crystal & space group & theory & calculated band gap E$_{g}$ [eV] & lab value \\
\hline
HgNi$_{4}$Sb & C2/m, #12 & PBEsol+DMFT & 0.00 & - \\
AlIn$_{2}$P$_{3}$ & P$\bar{3}$m1, #164 & vdW-DF3-opt2 & 0.00 & - \\
Nb$_{3}$B$_{2}$ & P4/mbm, #127 & optB88-vdW & 0.00 & band gap 0 eV (metallic, no gap) \\
Bi2SiO5 & Cmc21 & DD-RSH-CAM & 4.88 & - \\